DFT results

HfZrTe2Se2, atomically thin sheet by PBEsol -> workfunction 4.89 eV
ZnIn2S4, atomically thin sheet, +2.4% in-plane biaxial strain by PBE (remark: doubtful) -> workfunction 4.55 eV